Calculated properties

Compound; Space group; Functional; Result
Y2Cu3As4; R-3m, rhombohedral; r²SCAN+rVV10; net spin moment 0.00 Bohr magnetons per atom
Be6SiC4; P-4m2; r²SCAN; theoretical bandgap energy 1.27 eV